First-principles data

We ran LDA on ordered BaI₁.₅Br₀.₅ [P3̄m1] and found that its formation energy is -2.2 eV per atom. We ran PET-OMAD-S (machine-learned potential) on TlSe-type TlInS₂ and found that its elastic constant C44 is 9.33 GPa, its Poisson's ratio (Hill average) is 0.305, its longitudinal speed of sound in a polycrystal is 2.770 km/s, its transverse speed of sound in a polycrystal is 1.466 km/s and its elastic Debye temperature is 167.3 K. We ran TM on MgZrPd₂ [P6₃/mmc] and found that its volume is 18 Å³ per atom. When RuCo₃Ni₂ [Amm2] is calculated with GGA-PBEsol, the magnetic moment is 0.9 μB per atom.